compound & case & functional & remark & mean Bader charge on the bonded Si neighbors before the kick [e] \\
\hline
H-passivated Si(110) (initially one H per top-layer Si) with HCl added at a coverage of 3.2 nm⁻² & recoil ejection of H from the surface, momentum imparted along the outward normal to H lying 0.97 Å below the uppermost atom and held to the surface by 1 H-Si bond, 1.25 nm² surface cell at 0 K & r2SCAN & Bader's method divides the host's own bonds unreliably & 1.87 \\